First-principles data

ZnEt2 adsorbed on bare Cu2O(111), molecularly adsorbed at 0.81 per nm² by HSE06-D3//r2SCAN+rVV10 (remark: not checked against measurements; at best metastable, as a reacted form is lower in r2SCAN+rVV10) => E_ads (negative for stable adsorption) -2.04 eV
acetone adsorbed on bare Cu(111), coverage 1.14 per nm², intact by r2SCAN+rVV10 (remark: this method missed its lab check) => E_ads (negative for stable adsorption) -0.62 eV
BMe3 adsorbed on fluorinated α-Al2O3(0001), with 15.3 bridging F per nm², molecularly adsorbed at 0.73 per nm² by rev-vdW-DF2//r2SCAN+rVV10 (remark: not checked against measurements) => E_ads (negative for stable adsorption) -0.28 eV
CH3F adsorbed on Pt(111) by r2SCAN+rVV10//rev-vdW-DF2 (remark: the same calculation in rev-vdW-DF2 missed its lab check) => adsorption energy (negative values indicate binding) -0.32 eV, E_form (ref. CH4(g), HF(g), H2(g)) 0.88 eV
H2O adsorbed on bare TaC(100), coverage 0.78 per nm², intact by vdW-DF2 (remark: the same calculation in r2SCAN+rVV10 missed its lab check) => E_ads (negative for stable adsorption) -0.61 eV
HfCp(NMe2)3 adsorbed on bare monoclinic ZrO2(-111), molecularly adsorbed at 0.75 per nm² by ωB97M-V//r2SCAN+rVV10 (remark: not checked against measurements) => E_ads (negative for stable adsorption) -3.09 eV
RuCpEt(CO)2 adsorbed on Mo(110), with half a layer of O in threefold hollows (2×1), molecularly adsorbed at 0.89 per nm² by vdW-DF2 (remark: not checked against measurements) => E_ads (negative for stable adsorption) -0.09 eV
CF4 adsorbed on the clean MgO(100) surface, molecularly adsorbed at 0.71 per nm² by r2SCAN+rVV10 (remark: not checked against measurements) => E_ads (negative for stable adsorption) -0.28 eV
C2H6 adsorbed on W(110), with half a layer of O in threefold hollows (2×1), coverage 0.88 per nm², intact by vdW-DF2 (remark: not checked against measurements) => E_ads (negative for stable adsorption) -0.24 eV
RuCpEt(CO)2 adsorbed on amorphous SiO2 with 2.1 OSiMe3 and 2.1 OH per nm², coverage 0.69 per nm², intact by HSE06-D3//r2SCAN+rVV10 (remark: not checked against measurements; one small patch, and a learned potential made the glass; the surface is metastable, as it has a lower form) => E_ads (negative for stable adsorption) -0.82 eV
InEt3 adsorbed on hydroxylated β-Ga2O3(010), with 5.8 terminal OH and 5.8 bridging OH per nm², molecularly adsorbed at 0.73 per nm² by r2SCAN+rVV10 (remark: not checked against measurements) => E_ads (negative for stable adsorption) -1.33 eV
SiCl2 on hydroxylated anatase TiO2(001) with 4.7 terminal OH per nm², molecularly adsorbed at 0.78 per nm² by HSE06-D3//r2SCAN+rVV10 (remark: not checked against measurements; the program warned about an electronic state; the gap nearly closes, so it's sensitive to the cell and method; the real surface's reconstruction is left out; a bond of the surface opens) => E_ads (negative for stable adsorption) -2.82 eV
Ir(EtCp)(chd) adsorbed on Ir(111), chd: 1,3-cyclohexadiene by r2SCAN+rVV10//rev-vdW-DF2 (remark: the same calculation in rev-vdW-DF2 missed its lab check) => adsorption energy (negative values indicate binding) -1.71 eV, formation energy with Ir(s), CH4(g) and H2(g) as reference states 14.18 eV
HfCl4 adsorption complex on Si0.5Ge0.5(100)-(2x1) at an hydrogen coverage of one atom per dimer atom, molecularly adsorbed at 0.82 per nm² by rev-vdW-DF2//r2SCAN+rVV10 (remark: not checked against measurements; one random arrangement of the alloy) => E_ads (negative for stable adsorption) -0.45 eV
MoI4/Mo5Si3(110) (Si-terminated) by r2SCAN+rVV10//rev-vdW-DF2 (remark: the same calculation in rev-vdW-DF2 missed its lab check; some starts fell apart, so it may be short-lived) => adsorption energy (negative values indicate binding) -3.50 eV, formation energy with Mo(s), HI(g) and H2(g) as reference states -4.86 eV
acetylacetone (enol) adsorbed on β-Si3N4(0001) with 6.0 F and 6.0 NH per nm², molecularly adsorbed at 0.67 per nm² by RPA+rSE@PBEsol//r2SCAN+rVV10 (remark: not checked against measurements) => E_ads (negative for stable adsorption) -0.58 eV
H2S adsorbed on Ru(0001), with a full layer of H in fcc hollows, coverage 0.99 per nm², intact by vdW-DF2 (remark: not checked against measurements) => E_ads (negative for stable adsorption) -0.17 eV
InEt3 adsorbed on hydroxylated wurtzite ZnO(10-10), with 3.0 terminal OH, 3.0 bridging OH and 3.0 H2O per nm², molecularly adsorbed at 0.75 per nm² by HSE06-D3//r2SCAN+rVV10 (remark: not checked against measurements) => E_ads (negative for stable adsorption) -1.20 eV
CH2CCH2 adsorbed on Al-terminated θ-CuAl2(001) by r2SCAN+rVV10//rev-vdW-DF2 (remark: the same calculation in rev-vdW-DF2 missed its lab check) => adsorption energy (negative values indicate binding) -2.43 eV, formation energy referenced to gas-phase CH4 and H2 2.77 eV
HfCp(NMe2)3 adsorbed on Si(111), with one CH3 on each top Si atom, molecularly adsorbed at 0.87 per nm² by r2SCAN+rVV10 (remark: not checked against measurements) => E_ads (negative for stable adsorption) -0.57 eV
MoO2Cl2 adsorbed on a free monolayer of MoS2, coverage 0.72 per nm², intact by rev-vdW-DF2//r2SCAN+rVV10 (remark: not checked against measurements) => E_ads (negative for stable adsorption) -0.38 eV
phenol adsorbed on bare cubic TaN(100), distorted, molecularly adsorbed at 0.65 per nm² by vdW-DF2 (remark: the same calculation in r2SCAN+rVV10 missed its lab check; the thin slab distorts; the surface is metastable, as it has a lower form) => E_ads (negative for stable adsorption) -0.89 eV
SiH4 on a NiSi(010) surface terminated by both Ni and Si atoms (indexed with b < a < c) by rev-vdW-DF2 (remark: this method missed its lab check; some starts fell apart, so it may be short-lived) => adsorption energy (negative values indicate binding) -0.81 eV
EtI adsorbed on hydroxylated monoclinic HfO2(-111), with 2.3 terminal OH and 2.3 bridging OH per nm², coverage 0.76 per nm², intact by RPBE-D3//r2SCAN+rVV10 (remark: not checked against measurements) => E_ads (negative for stable adsorption) -0.72 eV
AlMe3 adsorbed on fluorinated hexagonal La2O3(0001), with 15.0 F per nm², molecularly adsorbed at 0.83 per nm² by ωB97M-V//r2SCAN+rVV10 (remark: not checked against measurements; one of several forms of this termination; counts from the monomer, though the vapour can be largely dimers; the surface is metastable, as it has a lower form) => E_ads (negative for stable adsorption) -1.43 eV
O3/fluorinated rutile-SnO2(110) (F_t 4.7 nm⁻², F_br 4.7 nm⁻²), molecularly adsorbed at 0.78 per nm² by HSE06-D3//r2SCAN+rVV10 (remark: not checked against measurements; depends on the slab's thickness) => E_ads (negative for stable adsorption) -0.20 eV
AlMe2Cl adsorbed on the bare TiN(100) surface, molecularly adsorbed at 0.86 per nm² by r2SCAN+rVV10 (remark: this method missed its lab check; counts from the monomer, though the vapour can be largely dimers) => E_ads (negative for stable adsorption) -2.40 eV
ZnEt2 adsorbed on Ge(100)-(2×1), with one H on each dimer atom, coverage 0.78 per nm², intact by RPBE-D3//r2SCAN+rVV10 (remark: not checked against measurements; at best metastable, as a reacted form is lower in r2SCAN+rVV10) => E_ads (negative for stable adsorption) -0.57 eV
adsorbed HCl on Si/Ti-terminated Ti5Si3(0001) by r2SCAN+rVV10//rev-vdW-DF2 (remark: the same calculation in rev-vdW-DF2 missed its lab check; run without spin, with rev-vdW-DF2's change with spin added; the program warned about an electronic state) => adsorption energy (negative values indicate binding) -0.53 eV
enol tautomer of acetylacetone on pristine GaN(10-10), molecularly adsorbed at 1.01 per nm² by ωB97M-V//r2SCAN+rVV10 (remark: not checked against measurements; at best metastable, as a reacted form is lower in r2SCAN+rVV10) => E_ads (negative for stable adsorption) -2.76 eV
HCHO on an otherwise clean Co(0001) surface, molecularly adsorbed at 1.19 per nm² by vdW-DF2 (remark: the same calculation in r2SCAN+rVV10 missed its lab check) => E_ads (negative for stable adsorption) -0.54 eV
NF3 adsorbate on non-crystalline InGaZnO4 with an areal density of 6.9 OH groups per nm², molecularly adsorbed at 0.86 per nm² by HSE06-D3//r2SCAN+rVV10 (remark: not checked against measurements; one small patch, and a learned potential made the glass; the surface is metastable, as it has a lower form; at best metastable, as a reacted form is lower in r2SCAN+rVV10) => E_ads (negative for stable adsorption) -0.24 eV